Na$_{2}$TiCrS$_{4}$ (P2/m, #10) / r2SCAN+SOC / magnetic moment 0.50 μB/atom
AlBAs$_{2}$ (P-4m2, #115), -0.5% biaxial strain in the (001) plane / DFT (PBEsol) / theoretical energy band gap 0.49 eV
ordered Hg$_{0.25}$Cd$_{0.75}$S$_{0.5}$Te$_{0.5}$ (P3m1, #156), on the lattice of HgZn3S2Te2 / SevenNet-l3i5 (machine-learned potential) (remark: without LO-TO splitting) / highest phonon wavenumber at q = 0 (without LO–TO splitting) 310 cm-1
YAgO$_{2}$ (P6$_{3}$/mmc, #194), at 4 GPa / DFT (PBEsol) / static ε$_{r}$ 10.3